Calculated properties

Task: estimate the PBEsol result for SbO2 (I41/amd).
Answer: density of states within about 0.2 eV of the Fermi level 0.237 states/eV per atom

Task: estimate the Stillinger-Weber (force field) result for Zn3STe2 (Imm2).
Answer: volume 25.4 Å³ per atom

Q: What does TM give for SnGeSTe (Pm) ([010] axis strained uniaxially by +3%)?
A: The calculated smallest direct gap is 0.653 eV.

Task: estimate the PBEsol result for CoPd3In2 (Cm) (same cell size and shape as CoCu3In2).
Answer: density of states within about 0.4 eV of the Fermi level 0.726 states/eV per atom, spin polarisation near the Fermi level -45.11 % and largest spin moment on one atom 1.271 μB